| Formula | System | Theory | Remark | Defect level (+3/+2) above E$_{V}$ of a-In$_{2}$O$_{3}$ [eV] |
|---|---|---|---|---|
| Al_In + H near the interface of amorphous HfO$_{2}$ on amorphous In$_{2}$O$_{3}$ | in the amorphous In$_{2}$O$_{3}$, 3.0 Å away from interface 1 | TASK | one site in one model; a metastable level in HSE06; the glass itself may hold the carrier; the same calculation in HSE06 missed its lab check | 1.06 |